In experiments on undoped TiS2 (1T, P-3m1), the band gap is 0.17 eV. At the HSE06 level, a bismuth substitutional on titanium in TiS₂ (No. 141) (1 in 8) shows a theoretical widest gap near the Fermi level of 0.213 eV and a theoretical gap between filled and empty levels of 0.000 eV.
As measured, undoped B (phase not stated) has a band gap of 1.55 eV (298 K). At the TASK level, substitutional beryllium (6-fold site) in alpha-rhombohedral B (1 in 48) shows a theoretical widest gap near the Fermi level of 0.865 eV and a theoretical gap between filled and empty levels of 0.103 eV.
At the HSE06 level, a neutral gold vacancy in AuAlS₂ (No. 166) (64-atom cell) shows a theoretical widest gap near the Fermi level of 2.407 eV and a theoretical gap between filled and empty levels of 0.000 eV.
According to HSE06, B₄PAs₂Sb (No. 25) has a theoretical widest gap near the Fermi level of 1.218 eV and a theoretical gap between filled and empty levels of 1.218 eV.
Measurements on undoped OsP4 (r, CdP4 type, P21/c) find a band gap of 0.4 eV (powder, 300 to 500 K, thermal gap, twice the resistivity activation energy, resistivity vs temperature). At the GLLB-SC level, a ruthenium substitutional on osmium in α-OsP₄ (1 in 6) shows a theoretical widest gap near the Fermi level of 1.302 eV and a theoretical gap between filled and empty levels of 1.302 eV.
According to HSE06, a neutral Ga vacancy (site 1 of 2) in Ga4Al4PAs7 (R3) (32-atom cell) has a theoretical widest gap near the Fermi level of 0.594 eV and a theoretical gap between filled and empty levels of 0.000 eV.
At the HSE06 level, Al substituting for Si in V2SiO5 (I41/amd) (1 in 4) shows a theoretical widest gap near the Fermi level of 1.345 eV, a net spin moment of the cell of 15 μB and a largest spin moment on one atom of 1.628 μB.
According to HSE06, a beryllium substitutional on aluminum in Ga₃AlPAs₃ (No. 7) (1 in 4) has a theoretical widest gap near the Fermi level of 0.388 eV and a theoretical gap between filled and empty levels of 0.000 eV.
When AgInO2 (R-3m) is measured, the band gap is 1.92 eV (α, delafossite). According to DSH, 3R-AgInO₂ has a theoretical widest gap near the Fermi level of 2.324 eV and a theoretical gap between filled and empty levels of 2.324 eV.
At the rSCAN level, Sn substituting for In (next to 1 In and 3 S) in In3GaTeS3 (Pm) (16.7% Sn) shows a theoretical widest gap near the Fermi level of 0.551 eV and a theoretical gap between filled and empty levels of 0.000 eV.
When undoped HfSe2 (P-3m1) is measured, the band gap is 1.1 eV. According to LDA, a tellurium substitutional on hafnium in CdI2-type HfSe₂ (1 in 9) has a theoretical widest gap near the Fermi level of 0.615 eV and a theoretical gap between filled and empty levels of 0.615 eV.
At the HSE06 level, Li₂MnF₅ (No. 15) shows a theoretical widest gap near the Fermi level of 4.340 eV, a theoretical gap between filled and empty levels of 4.340 eV and a largest spin moment on one atom of 3.458 μB.